## amorphous InGaZnO4 (cooled at 3 K/ps), O atom (of a hydroxyl; neighbours Ga at 1.90 Å (which has 4 O), Ga at 2.03 Å (5 O); H at 0.978 Å; 0.98 Å from the defect) at interstitial H (charge +1; as a hydroxyl; nearest metals Ga at 2.3 Å, Ga at 2.4 Å, In at 2.6 Å, Ga at 3.0 Å and Ga at 3.0 Å), 1 eV broadening, energy scale calibrated to ZnO's measured peak
r²SCAN with half a core hole results
remark: such values missed their lab check; a learned potential made the glass
oxygen K-edge photoabsorption onset (defined by σ reaching 0.25 Mb): 533.93 eV
O K-edge XAS centroid (528–548 eV): 540.40 eV
photon energy of the 1st of 2 absorption maxima at the oxygen K edge: 537.0 eV
O K-edge absorption peak energy (2nd of 2 peaks): 540.6 eV

## amorphous SiO₂ with 4.1 OH/nm², reaction [C4H9O3P]H* + Ru(EtCp)(dmpd) → [C4H9O3P]Ru(EtCp)* + Hdmpd (Ru(EtCp)(dmpd) = (2,4-dimethylpentadienyl)(ethylcyclopentadienyl)ruthenium) at a full inhibitor layer of butylphosphonic acid (bound by BuPO3H2 + OH* → PC4H10O3* + H2O; 3.4 per nm²), 1.45 nm² cell, gas at 10 Pa
transition-state theory on ωB97M-V//r²SCAN+rVV10 results
remark: not checked against measurements; one patch of a glass that a learned potential made; the separated products may be too high; the slab has a lower form; with estimated vibrations
E_a for desorption of the gaseous product (Arrhenius, 250 °C): 1.42 eV
log10(k_des/s⁻¹) of the gaseous product at 250 °C: 0.5

## diamond cubic Si [Fd-3m], As on Si's site next to a vacancy of Si, net spin 0 μB at charge +1 and 1 μB at charge 0
DD-r²SCAN results
(+/0) thermodynamic transition level above the valence band edge: 0.17 eV
(+/0) thermodynamic transition level below the conduction band edge: 0.98 eV

## Mo(110) whose terrace holds 3.6 F atoms per nm², etch step *MoF2 + *F → MoF3(g) (the Mo is an adatom, and takes F from the terrace), 1.12 nm² cell
r²SCAN+rVV10 results
remark: not checked against measurements; a structure isn't fully relaxed; the open-shell product is less sure
E_des of the gaseous product: 4.15 eV

## o-hafnia [No. 29], As dopant on a Hf site (As_Hf)
r2SCAN results
As–O nearest-neighbour bond length for charge +1: 1.81 Å
As off-site displacement, q = +1: 0.28 Å
As–O nearest-neighbour bond length for charge -1: 1.83 Å
As off-site displacement, q = -1: 0.38 Å

## HNEt2 adsorbed on Ru(0001), with a full layer of H in fcc hollows, coverage 0.99 per nm², intact
r²SCAN+rVV10 results
remark: not checked against measurements
adsorption energy E_ads (negative = exothermic): -0.64 eV

## Ag at the Σ7 (321)[-111] symmetric tilt grain boundary in fcc Cu, substituting for Cu 3.0 Å from the boundary plane, one solute atom per 0.96 nm²
r2SCAN results
remark: this method missed its lab check
segregation energy from substitutional solution in bulk copper (negative when the solute is bound): -0.16 eV